DFT results

HSE06 gives (C<sub>6</sub>H<sub>10</sub>N<sub>2</sub>)Br<sub>2</sub> [P-1] a theoretical smallest valence-to-conduction band separation at the same k-point of 4.86 eV and a theoretical fundamental gap including spin–orbit effects of 4.68 eV. r²SCAN + SOC predicts that MgAl2O4 [Pnma] has a r²SCAN energy gap with spin-orbit interaction of 4.89 eV. r2SCAN predicts that Sr4Cu3Zn [Pmm2] has a C44 of 18.8 GPa, a C55 of 20.0 GPa and a C66 of 14.7 GPa. r2SCAN gives O<sub>24</sub>P<sub>6</sub>Sb<sub>5</sub> [P1] a net spin moment μ<sub>S</sub> from a spin-orbit calculation of 1.00 μB per formula unit. HSE06 gives tungsten pentoxide (W<sub>2</sub>O<sub>5</sub>) [Cmmm] a theoretical E<sub>g</sub> of 0.0 eV. r2SCAN gives BaLaN<sub>4</sub>Tc [P2<sub>1</sub>/m] an electron effective mass of 1.40 mₑ. r2SCAN predicts that La<sub>3</sub>NiSn<sub>2</sub> [Pnma] has a Ni atomic magnetic moment μ(Ni) of -0.04 μ_B. r2SCAN predicts that B<sub>4</sub>Mo<sub>3</sub>TiV<sub>2</sub> [Amm2] has an E<sub>f</sub> of -0.7 eV atom⁻¹. r2SCAN predicts that Ca2Zn5Si3 [P-4m2] has a free-carrier plasma energy without interband screening of 5.05 eV, a smallest eigenvalue of the unscreened plasma frequency tensor of 2.30 eV, an energy of the lowest plasmon mode of 13.75 eV, a plasmonic quality factor −ε<sub>1</sub>/ε<sub>2</sub> at 633 nm of 0.04, a solar energy absorption of an opaque layer of 37 % and a luminous transmittance of a 10 nm thick film of 17 %. r²SCAN+rVV10 shifted to the HSE06 gap gives C<sub>10</sub>H<sub>10</sub>Cl<sub>2</sub>CoN<sub>2</sub>O<sub>2</sub> [C2/c] a photon energy hν at the 1 per micron onset of direct absorption of 4.03 eV, a theoretical onset–gap separation (E<sub>onset</sub> − E<sub>gap</sub>) of 0.01 eV, a photon energy hν at the 10 per micron onset of direct absorption of 4.16 eV, an absorption coefficient at 589 nm from direct transitions of 0.00 per μm and an ideal solar cell efficiency for a 0.5 μm thick absorber with direct absorption only of 0.0 %. r²SCAN+rVV10 shifted to the HSE06 gap gives BaCaSe<sub>2</sub> [R3m] a long-wavelength index of refraction of 2.25, a high-frequency relative permittivity of 5.04, a refractive index n (λ = 589 nm) of 2.37, a long-wavelength birefringence of 0.075, a birefringence at a wavelength of 589 nm of 0.103 and a V-number of 13. r²SCAN+rVV10 predicts that S<sub>8</sub>Tb<sub>3</sub>Tl<sub>4</sub>Tm [R-3m] has a conduction-band density-of-states effective mass of 1.9 mₑ, an effective DOS N<sub>c</sub> (T = 300 K) of 6.5e+19 per cm³, an energy difference between the first and second conduction bands of 0.00 eV, an effective mass (holes) of 0.36 mₑ, a m<sub>h</sub>* (DOS) of 0.40 mₑ and a N<sub>v</sub> at room temperature of 6.4e+18 per cm³. r2SCAN predicts that GaIn<sub>3</sub>Sc<sub>12</sub> [P4/mmm] has a number of electrons in occupied 3d states per Sc atom of 1.8, an occupied Sc 3d band centre relative to E<sub>F</sub> of -1.07 eV, a number of electrons in occupied 5s states per In atom of 1.2, an occupied In 5s band centre relative to E<sub>F</sub> of -5.91 eV, a number of electrons in occupied 5p states per In atom of 2.9 and an occupied In 5p band centre relative to E<sub>F</sub> of -1.93 eV. r2SCAN gives B<sub>6</sub>TaTi<sub>4</sub> [Cmmm] an imaginary part of the interband dielectric function at 3 eV of 16 and an imaginary part of the interband dielectric function at 5 eV of 8.9. r2SCAN gives AlLa [Cmcm] a rigidity modulus of 35.7 GPa, a Young's modulus of 87.9 GPa, a Poisson's ratio ν of 0.23, a density of 5.18 g cm⁻³, a B of 54.3 GPa and a universal anisotropy factor A<sub>U</sub> of 0.15. Experiment gives AlLa (Cmcm) a density of 5.145 g/cm³ (X-ray density). r²SCAN+rVV10 predicts that C<sub>14</sub>H<sub>16</sub>Cl<sub>2</sub>N<sub>2</sub>O<sub>6</sub> [P-1] has a number of electrons in occupied 2p states per C atom of 2.5, a barycentre of the filled part of the C 2p band referenced to the valence band edge E<sub>v</sub> of -5.37 eV, a number of electrons in occupied 1s states per H atom of 0.6, a barycentre of the filled part of the H 1s band referenced to the valence band edge E<sub>v</sub> of -5.68 eV, a number of electrons in occupied 2p states per O atom of 4.6 and a barycentre of the filled part of the O 2p band referenced to the valence band edge E<sub>v</sub> of -4.09 eV.